First-principles data

Formula, System, Theory, Remark, Result
Ru(Me-amd)(CO)2 adsorbed on Ru(10-15), "Me-amd: N,N'-dimethylacetamidinate", RPBE//rev-vdW-DF2, the same calculation in rev-vdW-DF2 missed its lab check, "ΔEf (vs. Ru(s), CH₄(g), NH₃(g), H₂O(g), H₂(g)) 7.26 eV"
"SiClI/TiSi(210) adsorption system (Si-terminated surface, crystal axes chosen so that b < c < a)", -, RPBE//rev-vdW-DF2, the same calculation in rev-vdW-DF2 missed its lab check, "formation energy relative to HCl(g), SiH₄(g), HI(g) and H₂(g) -1.72 eV"
adsorbate cyclo[CH(Si)CHCHCHCH] on a NiSi(111) slab with Ni and Si both in the terminating layer, -, RPBE//rev-vdW-DF2, the same calculation in rev-vdW-DF2 missed its lab check, "formation energy (gas-phase references: SiH₄, CH₄, H₂) 5.99 eV"
Cl on O's site in amorphous Ga-Zn oxide (Ga:Zn = 1:2), "at an O site originally bonded to Ga at 1.89 Å, Zn at 1.96 Å, Zn at 2.01 Å, Zn at 2.02 Å, Fermi level at the conduction band minimum, against ½Cl2 and ½O2", DD-PBE0, a learned potential made the glass; not checked against measurements; one site in one model, energy required to form the defect in charge state +1 2.22 eV
nitrogen substituting for oxygen in amorphous indium gallium zinc oxide (In:Ga:Zn = 3:2:1), "O position with an original first shell of Ga at 1.82 Å, Zn at 1.88 Å and In at 2.14 Å, EC − EF = 0, w.r.t. ½N₂ and ½O₂", r2SCAN, "a learned potential made the glass; not checked against measurements, and a related check on crystals missed; a single hole may be bound too weakly; one site in one model", energy required to form the defect in charge state 0 4.40 eV
cyclo[CCCHCHCH] adsorbed on Mo(110), -, r²SCAN+rVV10//rev-vdW-DF2, the same calculation in rev-vdW-DF2 missed its lab check, formation energy relative to CH₄(g) and H₂(g) 4.63 eV
SiHOC(CH₃)(CHC(CH₃)(O)) adsorbed on the Ir(111) surface, -, r²SCAN+rVV10//rev-vdW-DF2, the same calculation in rev-vdW-DF2 missed its lab check, "formation energy relative to CH₄(g), H₂O(g), SiH₄(g) and H₂(g) 1.96 eV"
Cl on O's site in amorphous In-Zn oxide (In:Zn = 2:1), "mean over sites, Fermi level at the conduction band minimum, against ½Cl2 and ½O2", DD-PBE0, a learned potential made the glass; not checked against measurements; some sites trap no further electrons, energy required to form the defect in charge state +1 1.27 eV
N on O's site in amorphous Ga-Zn oxide (Ga:Zn = 1:1), "at an O site originally bonded to Ga at 1.92 Å, Ga at 1.96 Å, Zn at 2.00 Å, Zn at 2.21 Å, Fermi level at the conduction band minimum, against ½N2 and ½O2", r2SCAN, "a learned potential made the glass; not checked against measurements, and a related check on crystals missed; a single hole may be bound too weakly; one site in one model", energy required to form the defect in charge state 0 4.68 eV
OSiO adsorbed on the Al/Sc-terminated Al₃Sc(111) surface, -, r²SCAN+rVV10//rev-vdW-DF2, the same calculation in rev-vdW-DF2 missed its lab check, "formation energy (gas-phase references: H₂O, SiH₄, H₂) -3.25 eV"
a-InGaZnO₄:Cl_i, "at a site where it rests at charge -1 as a chloride ion, with Cl bonded to Zn at 2.35 Å, Ga at 2.58 Å, In at 2.93 Å, In at 2.98 Å, Fermi level at the conduction band minimum, against ½Cl2", HISS, a learned potential made the glass; not checked against measurements; one site in one model, energy required to form the defect in charge state -1 -0.94 eV
a-In₂O₃:Cl_i, "site optimized at q = -1 to chloride, Cl bound to In neighbors at 2.52 Å, 2.68 Å and 2.81 Å, εF at the CBM, Cl chemical potential from ½Cl₂", HSE06, a learned potential made the glass; not checked against measurements; one site in one model; includes a lasting rearrangement of the glass, energy required to form the defect in charge state -1 0.18 eV